Simulation summary

r2SCAN gives monoclinic I₄KNaTl₂ (P2/m) (-3% [100] uniaxial strain) a lattice constant a of 8.207 Å, a lattice constant b of 4.918 Å, a lattice constant c of 8.683 Å, a density of 4.914 g/cm³, a mean distance to the nearest neighbour of 3.391 Å and a shortest distance from Na to its first shell of neighbours of 3.311 Å. HSE06 predicts that orthorhombic CdSeTeZn (I2₁2₁2₁) has a lattice constant a of 6.156 Å, a lattice constant b of 6.168 Å, a lattice constant c of 12.16 Å, a density of 5.528 g/cm³, a mean distance to the nearest neighbour of 2.586 Å and a shortest distance from Cd to its first shell of neighbours of 2.697 Å. r2SCAN gives rhombohedral NPdTi₂ (R3m) a lattice constant a of 2.966 Å, a lattice constant c of 19.95 Å, a density of 7.086 g/cm³ and a mean distance to the nearest neighbour of 2.238 Å. r2SCAN predicts that InGa2Sb3 (Cmc21) has a lattice constant a of 4.424 Å, a lattice constant b of 22.95 Å, a lattice constant c of 7.291 Å, a density of 5.558 g/cm³ and a mean distance to the nearest neighbour of 2.682 Å. r2SCAN gives tetragonal Al₂GaP₂Sb (I4̄m2) (+1% (001) biaxial strain) a lattice constant a of 4.067 Å, a lattice constant c of 16.98 Å, a density of 3.635 g/cm³, a mean distance to the nearest neighbour of 2.446 Å, a shortest distance from P to its first shell of neighbours of 2.411 Å and a longest distance from P to its first shell of neighbours of 2.419 Å. r2SCAN predicts that rhombohedral Cd₂HfO₆Sn (R3) (-3% (0001) biaxial strain) has a lattice constant a of 5.369 Å, a lattice constant c of 14.71 Å, a density of 8.384 g/cm³, a mean distance to the nearest neighbour of 2.059 Å, a shortest distance from Cd to its first shell of neighbours of 2.178 Å and a longest distance from Cd to its first shell of neighbours of 2.186 Å. r2SCAN predicts that monoclinic NiTa₅ (P2/m) has a lattice constant a of 3.323 Å, a lattice constant b of 4.561 Å, a lattice constant c of 6.847 Å, a density of 15.89 g/cm³, a mean distance to the nearest neighbour of 2.724 Å and a mean distance from Ni to its 8 nearest neighbours of 2.758 Å. PBEsol gives GeSi3 (P-3m1) a lattice constant a of 3.863 Å, a lattice constant c of 12.77 Å, a density of 3.159 g/cm³ and a mean distance to the nearest neighbour of 2.367 Å.